| compound | symmetry | method | remark | net spin moment [μB/atom] |
|---|---|---|---|---|
| Ni<sub>2</sub>Sb<sub>2</sub>Se<sub>5</sub> | No. 156 | r²SCAN+rVV10 | - | 0.00 |
| CO<sub>2</sub>Ti<sub>4</sub> | No. 62 | r²SCAN+rVV10 | - | 0.00 |
| Ce<sub>2</sub>Cl<sub>6</sub>Na | No. 84 | r²SCAN+U | the magnetic order is undecided | 0.33 |
| B<sub>25</sub>N<sub>20</sub>Pt<sub>48</sub> | No. 81 | r2SCAN | the magnetic order is undecided | 0.09 |
| Fe<sub>4</sub>Hf<sub>3</sub>O<sub>12</sub> | No. 160 | r²SCAN+U | - | 0.00 |
| Li5SbTe | I41md | r²SCAN+rVV10 | - | 0.00 |
| Co<sub>2</sub>PdZn<sub>2</sub> | No. 92 | r2SCAN | - | 0.67 |
| Al<sub>2</sub>N | No. 6 | r2SCAN | - | 0.00 |
| CsCN | R3m | SCAN | - | 0.00 |
| B<sub>3</sub>S<sub>6</sub>Sc | No. 188 | r²SCAN+rVV10 | - | 0.00 |
| BiCoO<sub>6</sub>SbSr | No. 2 | r²SCAN+U | - | 0.00 |
| Mn6Cu3Ga | C2 | r2SCAN | - | 0.38 |
| Fe2AlSn | P6mm | r2SCAN | - | 0.00 |
| As<sub>2</sub>Mg<sub>2</sub>O<sub>7</sub> | No. 227 | r2SCAN | - | 0.00 |
| Al<sub>3</sub>Mn<sub>2</sub>Zn | No. 51 | r2SCAN | - | 0.99 |
| Cu<sub>2</sub>O<sub>5</sub>PtRu | No. 1 | r2SCAN | - | 0.03 |
| Al<sub>3</sub>CuO<sub>5</sub> | No. 31 | r2SCAN | - | 0.00 |
| Al<sub>2</sub>NiO<sub>6</sub>Si | No. 146 | HSE06 | the magnetic order is undecided | 0.20 |
| AgAlTe2 | I-42d | r2SCAN | - | 0.00 |
| NSc<sub>3</sub>Zr | No. 221 | r2SCAN | - | 0.00 |
| BaBiF<sub>7</sub>Sn | No. 2 | r2SCAN | - | 0.00 |
| Hf<sub>2</sub>TaTc<sub>3</sub>WZn | No. 99 | r2SCAN | - | 0.00 |
| Mo<sub>5</sub>Si<sub>2</sub> | No. 2 | r2SCAN | - | 0.00 |
| HfP<sub>2</sub>Se<sub>6</sub> | No. 146 | r²SCAN+rVV10 | - | 0.00 |